DFT results

diamond (C), Pd_{C} center, net spin moment: 1 μB for charge +1, 2 μB for charge 0 by HISS (remark: the spin is unsure; such values missed their lab check) -> Franck–Condon relaxation energy in charge state +1 after a vertical transition from charge state 0 0.30 eV, HR factor, q = +1, starting at the q = 0 geometry 8.8, accepting-mode phonon energy ħΩ for charge state +1, along the +1/0 configuration coordinate 35 meV, Franck–Condon relaxation energy in charge state 0 after a vertical transition from charge state +1 0.26 eV, HR factor, q = 0, starting at the q = +1 geometry 8.0, accepting-mode phonon energy ħΩ for charge state 0, along the +1/0 configuration coordinate 33 meV